{"compound": "trigonal VZr2Se6", "space_group": "P-31m", "method": "HSE06+D3(BJ)", "remark": "doubtful: the run may have ended in a false, metastable or unconverged electronic or spin state", "electronic DOS in a window of about ±0.4 eV centered on the Fermi energy [states/eV per atom]": 0.264, "near-E_F spin polarization [%]": 43.46, "max. atomic spin moment m_s [μB]": 1.738}
{"compound": "NbAu2", "space_group": "P6/mmm", "method": "PBEsol", "electronic DOS in a window of about ±0.4 eV centered on the Fermi energy [states/eV per atom]": 0.346}